Computed values

DFT-r2SCAN run on hexagonal barium zinc silicide Ba2Zn3Si (P-6m2) finished: formation energy per atom = -0.3 eV per atom
DFT (LDA) run on rhombohedral IrRu intermetallic (R-3m) finished: formation energy per atom = 0.0 eV per atom
DFT-r2SCAN run on Fe2InPb (Imm2) finished: formation energy per atom = 0.2 eV per atom
MACE-MPA-0 (machine-learned potential) run on Ba3CaTa2O9 (P-3m1) finished: formation energy per atom = -3.2 eV per atom